First-principles data

We ran DFT (r2SCAN) on an O atom (bonded to 1 In, 1 Ga and 1 Zn; to 2 In, 1 Ga and 1 Zn without the defect; 1.60 Å from the defect) at interstitial H (charge -1; as a hydroxyl; nearest metals Ga at 2.3 Å, Zn at 2.5 Å, Zn at 2.6 Å, In at 3.0 Å and Zn at 3.1 Å) in amorphous InGaZnO4 (cooled at 3 K/ps) (remark: such values missed their lab check; a learned potential made the glass; it may ionize in a larger cell; metals trap two of the electrons, and in HSE06 such forms are almost never as stable as charge +1; the sign means little, as η is near 1) and found that its C_Q (e²qQ/h) of ¹⁷O is -3.67 MHz and its EFG tensor asymmetry is 0.96.